Relaxed structures from a DFT study of the aqueous cleavage of the Ga-O bond of Ga(OH)2(H2O)-OSi(OH)3 (a cluster model of a silicate of Ga) by HF with H3O⁺; 3 further explicit waters, its parts already together

They can include metastable forms and fragments. Learned potentials proposed many of the starting structures.

An intermediate (1 F, 1 Ga, 17 H, 11 O and 1 Si atoms, charge +1, singlet), relaxed in B3LYP-D4 in a continuum of water:
31
pbc="F F F"
O -1.083 -1.173 -2.669
Si -0.284 0.007 -1.836
O -0.943 1.482 -2.164
O 1.284 -0.103 -2.341
O -0.304 -0.178 -0.264
Ga 0.826 -0.489 1.199
O 1.349 1.502 1.253
O 2.468 -0.839 -0.04
O 0.414 -2.486 1.15
F 1.942 -0.776 2.655
O -0.517 3.029 0.086
O -0.734 -0.212 2.469
O -0.36 -3.49 -1.178
O -2.167 1.921 1.979
H -2.047 -1.116 -2.753
H -1.024 1.793 -3.078
H 1.507 -0.26 -3.27
H 1.546 1.844 2.139
H 3.263 -0.341 0.212
H 1.141 -3.046 1.467
H 0.12 -2.864 0.266
H 2.264 -0.589 -0.976
H -0.703 2.646 -0.802
H -0.382 3.98 -0.044
H 0.684 2.125 0.841
H -0.459 -0.161 3.398
H -1.304 0.604 2.287
H -0.707 -2.787 -1.769
H -1.089 -4.121 -1.076
H -3.029 1.705 1.591
H -1.67 2.395 1.269

An intermediate (1 F, 1 Ga, 17 H, 11 O and 1 Si atoms, charge +1, singlet), relaxed in B3LYP-D4 in a continuum of water:
31
pbc="F F F"
O 0.027 -2.15 1.129
Si 1.413 -1.343 0.854
O 2.568 -2.311 0.24
O 2.107 -0.682 2.164
O 0.968 -0.145 -0.22
Ga -0.887 0.697 -0.623
O -1.726 -0.326 0.718
O -1.256 -0.666 -2.082
O -2.676 1.636 -1.113
F -0.094 1.78 -1.935
O -0.474 2.179 0.722
O -0.838 -3.16 -1.352
O 2.515 1.57 -1.376
O 0.464 1.304 3.081
H -0.781 -1.527 1.065
H 2.356 -2.884 -0.512
H 0.879 2.006 3.61
H -2.581 -0.668 0.419
H -1.119 -1.633 -1.83
H -0.578 -3.041 -0.413
H -3.198 1.935 -0.349
H 1.697 1.873 -1.829
H -0.131 1.874 1.609
H 1.689 0.448 -0.622
H 0.164 2.829 0.387
H -0.743 -0.509 -2.891
H -1.632 -3.717 -1.334
H -2.566 2.416 -1.685
H 3.089 1.223 -2.076
H -0.249 0.952 3.641
H 1.593 0.04 2.601

The products' complex (1 F, 1 Ga, 17 H, 11 O and 1 Si atoms, charge +1, singlet), relaxed in B3LYP-D4 in a continuum of water:
31
pbc="F F F"
O 0.27 -2.116 0.68
Si 1.724 -1.758 1.317
O 2.68 -3.078 1.373
O 1.681 -1.222 2.853
O 2.326 -0.582 0.314
Ga -1.202 1.19 -0.632
O -1.309 -0.095 0.776
O -1.991 -0.115 -1.983
O -1.033 2.562 -2.195
F -2.836 2.017 -0.322
O -0.188 2.526 0.564
O 0.046 0.983 2.779
O 0.651 0.658 -1.303
O -0.502 -2.289 -1.998
H -0.412 -1.355 0.71
H 2.854 -3.571 0.557
H -0.959 -3.127 -2.166
H -2.23 -0.357 0.922
H -1.472 -0.979 -2.032
H -0.625 0.518 2.204
H -1.602 3.341 -2.078
H 0.641 0.088 -2.09
H 0.037 2.133 1.449
H 3.137 -0.108 0.556
H 0.64 2.872 0.192
H -2.053 0.229 -2.889
H -0.424 1.266 3.578
H -0.141 2.897 -2.388
H 1.289 0.231 -0.662
H -0.152 -2.359 -1.081
H 1.153 -0.398 2.995

The reactants' complex (1 F, 1 Ga, 17 H, 11 O and 1 Si atoms, charge +1, singlet), relaxed in B3LYP-D4 in a continuum of water:
31
pbc="F F F"
O -0.02 0.379 -3.181
Si 0.967 1.306 -2.207
O 0.427 2.84 -2.098
O 2.441 1.474 -2.915
O 1.008 0.516 -0.815
Ga -0.186 -0.531 0.17
O 0.29 -3.441 2.444
O 1.221 -1.997 0.377
O -1.421 -1.8 1.189
F -1.241 3.086 -0.146
O 0.386 0.301 1.904
O -0.845 -1.511 -1.51
O 0.469 2.881 1.795
O -1.782 0.693 0.089
H -0.288 0.697 -4.056
H -0.241 3.007 -1.373
H 2.908 0.667 -3.177
H 0.21 -4.406 2.383
H 1.096 -2.593 1.161
H -0.959 -2.454 1.778
H -2.093 -1.351 1.729
H 2.125 -1.643 0.424
H 0.573 -3.255 3.354
H -0.161 0.069 2.672
H 0.448 1.32 1.881
H -0.694 -0.923 -2.299
H -1.786 -1.751 -1.506
H -0.163 3.06 1.044
H 1.333 3.199 1.492
H -1.586 1.704 -0.013
H -2.435 0.458 -0.59
